First-principles data

- URu2Si2 in I4/mmm: r²SCANh net magnetization 0.5 μB/atom
- Ni2VGa in Fm-3m: HSE06 net magnetization 1.0 μB/atom
- LiGdF4 in I41/a: HSEsol (remark: in its own antiferromagnetic order) net magnetization 0.0 μB/atom
- LuNi2B2C in I4/mmm: RPBE net magnetization 0.0 μB/atom
- CeMoO4Cl in Pc: AM05 net magnetization 0.1 μB/atom
- V<sub>4</sub>KO<sub>10</sub> in Cmcm: HSEsol net magnetization 0.0 μB/atom
- C15 GdFe2 in Fd-3m: PBE net magnetization 1.2 μB/atom [experiment: saturation moment per atom = 1.12 μB (C15)]
- rutile iron(II) fluoride in P4<sub>2</sub>/mnm: HSE06+D3 (remark: D3 may have made this false; in its own antiferromagnetic order) net magnetization 0.0 μB/atom [experiment: FeF2 (amorphous): saturation moment per atom = 1.3 μB (film, approximate; saturated at high field, below 21 K, magnetization)]
- GaGd<sub>4</sub>SbS<sub>9</sub> in Aea2: revPBE (remark: in its own antiferromagnetic order) net magnetization 0.0 μB/atom
- MnPS<sub>3</sub> (manganese phosphorus trisulfide) in C2/m: revPBE+D3 (remark: D3 may have made this false; in its own antiferromagnetic order) net magnetization 0.0 μB/atom
- BiCu3O2(SeO3)2Cl in Pmmn: LDA (remark: in its own antiferromagnetic order) net magnetization 0.0 μB/atom
- MAX-phase chromium aluminum carbide: OFR2 (remark: in its own antiferromagnetic order) net magnetization 0.0 μB/atom
- C1b NiMnSb: r²SCAN0 net magnetization 1.4 μB/atom [experiment: saturation moment per atom = 1.28 μB (C1b)]
- YbKSiS<sub>4</sub> in P2<sub>1</sub>: optB86b-vdW net magnetization 0.1 μB/atom
- MnKCs<sub>2</sub>F<sub>6</sub> in Fm-3m: rev-vdW-DF2 net magnetization 0.4 μB/atom
- Nowotny chimney-ladder Mn<sub>15</sub>Si<sub>26</sub>: HSEsol (remark: in its own antiferromagnetic order) net magnetization 0.0 μB/atom
- CeRu4P12 in Im-3: vdW-DF2 net magnetization 0.0 μB/atom
- cubic Laves phase Pt<sub>2</sub>La: revTPSS net magnetization 0.0 μB/atom
- CuAl2-type diiron boride: r²SCAN+D4 net magnetization 1.5 μB/atom [experiment: saturation moment per atom = 1.27 μB (extrapolated to 0 K)]
- CuSO<sub>4</sub>·5H<sub>2</sub>O in P-1: revTPSS net magnetization 0.0 μB/atom
- Sn<sub>3</sub>Y<sub>5</sub> in P6<sub>3</sub>/mcm: r2SCAN net magnetization 0.1 μB/atom
- copper aluminate spinel: AM05 net magnetization 0.1 μB/atom
- NiSO<sub>4</sub> (nickel sulfate) in Cmcm: r²SCAN+D4 (remark: in its own antiferromagnetic order) net magnetization 0.0 μB/atom
- FeSi-type manganese monosilicide: revPBE net magnetization 0.5 μB/atom [experiment: saturation moment per atom = 0.2 μB (B20, spontaneous moment per Mn; helimagnetic in zero field)]